Calculated properties

| Crystal | Symmetry | System | Theory | DOS near E_F (about ±0.4 eV) [states/eV per atom] |
|---|---|---|---|---|
| Ti2NbB4 | Immm | Sn substituting for Nb, 1 in 5 | SCAN | 0.275 |
| Nb2TaW5 | I4/mmm, #139 | neutral Nb vacancy (V(Nb)), 32-atom supercell | MS0 | 0.614 |
| rock-salt PY | - | neutral interstitial Y (Y(i)), 32-atom supercell | DFT-r2SCAN | 0.217 |
| HfTiN2 | R3m | neutral B interstitial, 28-atom cell | DFT-HSE06 | 0.282 |
| AsGe3La8Te4 | R-3m, #166 | neutral Te vacancy (V(Te)) (site 2 of 2), 32-atom supercell | optPBE-vdW | 0.420 |
| MoTa3 | Pmma, #51 | - | DFT-r2SCAN | 0.921 |
| HfNZr3 | Pm-3m, #221 | neutral Zr vacancy (V(Zr)), 40-atom supercell | DFT-r2SCAN | 0.850 |
| Au4Cu | I4/mmm, #139 | neutral Au vacancy (V(Au)) (next to 12 Au), 25-atom supercell | HSE12 | 0.206 |
| WP2 | Cmc21 | Na substituting for W, 1 in 12 | DFT-r2SCAN | 0.215 |
| As3Mo3Rb2 | P-6m2, #187 | neutral Mo antisite on the As site (Mo(As)) (site 1 of 2), 32-atom supercell | r2SCAN+rVV10 | 0.421 |
| HfN6Nb2Ta3 | P3m1, #156 | - | DFT-PBEsol | 0.219 |
| AlGaRu4Sc2 | P4/mmm, #123 | - | DFT-r2SCAN | 0.954 |
| YTaN2 | Pnma | Bi substituting for Y, 1 in 8 | DFT-r2SCAN | 0.200 |
| AgS6Ti3 | P-31c, #163 | - | TM | 0.461 |
| Sc6SeSi2Te3 | P-1, #2 | neutral Te vacancy (V(Te)) (site 1 of 2), 36-atom supercell | r2SCAN+SOC | 0.407 |
| GaNSc2Zr | P4/mmm, #123 | neutral interstitial Zr (Zr(i)), 30-atom supercell | DFT-PBEsol | 0.546 |